DFT results

compound; symmetry; functional; result
hexagonal lithium aluminium oxide; #186; QSGW; calculated band gap 11.53 eV
orthorhombic ReCoO4; #65; r2SCAN+U; volume 10.7 Å³/atom